Computed values

When the double perovskite NiMnLa2O6 (010) surface in P21/c (10.8 Å film) is calculated with HSE06 hybrid DFT, the ionization energy is 6.44 eV.
When Ga2Fe3Si4 in Cmcm is calculated with HSE06 hybrid DFT (remark: doubtful: it includes the strain energy of another functional's geometry), the formation enthalpy is 0.10 eV/atom.
We ran DFT (PBEsol) on PbSi8C in Cm (remark: doubtful: the cell's symmetry or starting geometry may have kept it from a lower structure) and found that its lattice constant a is 6.521 Å, its b is 3.765 Å, its unit cell dimension c is 16.00 Å and its average nearest-neighbor distance is 2.252 Å.
We ran MACE-MPA-0 (machine-learned potential) on a substitutional zirconium impurity at the niobium site (6-fold site) in Nb3Si2 in P4/mbm (1 in 18) and found that its energy of substitution is -0.40 eV.
When the (101) surface of Hf2MoSi2 in P4/mbm (11.4 Å film) is calculated with DFT (PBEsol), the electron work function is 3.87 eV.
When B substituting for C (next to 6 Ti) in Ti2Mo2C3 in R-3m (1 in 12) is calculated with r2SCAN+SOC, the energy of substitution is 1.35 eV.
We ran HSE06 hybrid DFT on the (100) surface of W2TiVO8 in Imm2 (10.1 Å film) and found that its largest atomic spin magnetic moment is 1.266 Bohr magnetons.
When CuLaMgAs2 in P3m1 is calculated with r2SCAN meta-GGA, the lattice constant a is 4.268 Å, the unit cell dimension c is 7.079 Å, the density is 5.599 g/cc, the average nearest-neighbor distance is 2.654 Å and the average distance from As to its 4 nearest neighbors is 2.606 Å.
We ran r2SCAN meta-GGA on a neutral vacancy on the sulfur sublattice (5-fold site) in bismuth sulfide (Bi2S3) in P-1 (30-atom cell, S-rich) and found that its formation energy is 2.12 eV.
We ran DFT (PBEsol) on a substitutional oxygen impurity at the nitrogen site in GaTi4N2 in Cmcm (12.5% O) and found that its N(E) within ~0.4 eV of E_F is 0.479 states/eV per atom.
We ran r2SCAN+rVV10 on Ti2MnIn in P4/mmm and found that its formation enthalpy is -0.23 eV/atom.
When the Ga4CoIrSc2 (010) surface in Amm2 (4.1 Å film) is calculated with HISS, the electron work function is 4.34 eV.
When LaB2 in P6/mmm is calculated with PET-OMat-S (machine-learned potential), the Voigt–Reuss–Hill shear modulus is 135.6 GPa, the Young's modulus (Voigt–Reuss–Hill average) is 308.8 GPa, the elastic tensor component C11 is 292.1 GPa, the elastic tensor component C12 is 34.72 GPa, the elastic tensor component C13 is 81.78 GPa and the elastic tensor component C33 is 305.4 GPa.
When a neutral vacancy on the nitrogen sublattice (site 3 of 3) in In6N5As in Cm (36-atom cell, from the pure elements) is calculated with HSE06 hybrid DFT (remark: doubtful: it includes the strain energy of another functional's geometry), the formation energy is 0.80 eV.
When a sheet of SrBi2O4 in R-3m (1 layer) is calculated with rev-vdW-DF2, the reciprocal of the direction-averaged inverse hole effective mass is 1.026 m₀.
When NiCo3B4 in Cm is calculated with DFT (PBEsol), the formation enthalpy is -0.40 eV/atom.